Q: What does r2SCAN ΔSCF on r2SCAN+rVV10 geometries give for a surface Cu atom (bonded to 9 Cu, and to P of the adsorbate; 0.1 Å above the adsorbate-free surface's top heavy atom) beside reacted PCl3 (split into P (on Cu) and 3 × Cl (on Cu)) on bare (111)-oriented copper surface (θ = 1.14 nm⁻²) (remark: its lab check passed, but had no case like this; other products may be lower)?
A: The BE(Cu 2p3/2) relative to the Fermi edge with single-line experimental calibration is 932.69 eV, the ΔBE(Cu 2p3/2) vs. the substrate peak is -0.11 eV, the initial-state contribution to the substrate-referenced copper 2p3/2 binding-energy shift is -0.07 eV and the ΔBE_final(Cu 2p3/2) vs. substrate peak is -0.04 eV.